SnGe4Se3Te2 [I4mm]; LAK; harmonic mean of the directional hole effective masses 0.079 m_0
BaInCuS3 [Cmcm]; WC (remark: doubtful); harmonic mean of the directional hole effective masses 0.732 m_0
SO2 [Aea2]; r²SCAN+D3(BJ); harmonic mean of the directional hole effective masses 1.850 m_0
ZrMo2O8 [P-3m1], -1% uniaxial strain along [1-100]; r²SCAN+D3(BJ) (remark: doubtful: it relaxed to a cell whose proportions differ from the given one's by over 8%); harmonic mean of the directional hole effective masses 2.951 m_0; E_strain -1.599 meV/atom; longitudinal stress in uniaxial tension (+) or compression (−) 1.573 GPa
Rh2BiAsS2 [P2_1]; PBEsol+U; harmonic mean of the directional hole effective masses 0.373 m_0
Cs2HfBr5I [I4mm], +2% biaxial strain parallel to (110), zero out-of-plane strain; DFT-PBEsol; harmonic mean of the directional hole effective masses 0.898 m_0; E_strain 1.764 meV/atom; average of the two in-plane principal stresses (tension taken as positive) 0.411 GPa
Tl2SnH5F [I4mm]; SCAN (remark: doubtful); harmonic mean of the directional hole effective masses 0.946 m_0
C6H10F6N2Si [P2/c]; rVV10 (remark: doubtful); harmonic mean of the directional hole effective masses 5.772 m_0
As2S2Se [R3m], +1% (0001) biaxial strain; rev-vdW-DF2 (remark: doubtful); harmonic mean of the directional hole effective masses 0.512 m_0
Y3NbO7 [Cmcm], +2.4% biaxial strain in the (001) plane, other dimensions held; DFT-PBEsol; harmonic mean of the directional hole effective masses 1.903 m_0; E_strain 14.90 meV/atom; average of the two in-plane principal stresses (tension taken as positive) 7.293 GPa
Li2GeCl4 [I4/mmm], at the lattice parameters of Li2GeBr4; rev-vdW-DF2; harmonic mean of the directional hole effective masses 0.334 m_0
KTlAu2I4 [I222], -3.6% biaxial strain parallel to (010), zero out-of-plane strain; DFT-PBEsol; harmonic mean of the directional hole effective masses 1.412 m_0; E_strain 10.25 meV/atom; average of the two in-plane principal stresses (tension taken as positive) -1.340 GPa